Computed values

Ni(CO)2(N2)(g) dissociating to Ni(CO)2(g) and N2(g)
functional: B2GP-PLYP-D3(BJ)//ωB97X-D3(BJ)
remark: not checked against measurements
bond dissociation energy at 0 K: 0.92 eV

gas-phase dissociation TiMeCl3 → TiMeCl2 + Cl
functional: r2SCAN-D4//ωB97X-D3(BJ)
remark: not checked against measurements
bond dissociation energy at 0 K: 4.48 eV

the gas-phase dissociation TiF4(AsH3) → TiF4 + AsH3
functional: PBE0-D3(BJ)//ωB97X-D3(BJ)
remark: not checked against measurements
bond dissociation energy at 0 K: 0.14 eV

gas-phase dissociation MoCpH2 → MoH2 + Cp
functional: CCSD(T)//ωB97X-D3(BJ)
remark: not checked against measurements
bond dissociation energy at 0 K: 3.60 eV